1. Ti₄AlSi₇ (#119), (116) surface: r2SCAN meta-GGA workfunction 4.37 eV
2. BaSF (#64): r2SCAN meta-GGA ΔHf -2.92 eV/atom
3. Na₄(O₂)₃ (#161), spin-restricted: r2SCAN meta-GGA mean atomic volume 11.7 Å3/atom
4. LaMg₂Ni (#63), (100) surface, spin-restricted: r2SCAN+rVV10 surface energy 1.11 J/m2
5. Pb9TiO11 (P4): G0W0 with spin-orbit coupling calculated band gap Eg 2.67 eV
6. Ni₃PtSi₄ (#11), (012) surface, spin-restricted: r2SCAN meta-GGA surface energy 1.56 J/m2
7. RbLiCdTe2 (I-4m2): HSE06 hybrid DFT calculated lowest direct bandgap 2.28 eV, calculated electronic band gap Eg with SOC included 2.05 eV
8. Ca2Pd4Ge3 (Cmce), (101) surface: r2SCAN meta-GGA surface energy 0.94 J/m2
9. B2 MnZn: the RPA on formation and cohesion (on r2SCAN's orbitals) (remark: from α-Mn) RPA formation energy -0.113 eV/atom
10. SrCoSbO₅ (#14): r2SCAN meta-GGA ΔHf -1.90 eV/atom
11. LiVF₃ (#161): r2SCAN+U net magnetization 0.60 μB/atom
12. spiroffite-type Co₂Te₃O₈, (111) surface: r2SCAN meta-GGA surface energy 0.40 J/m2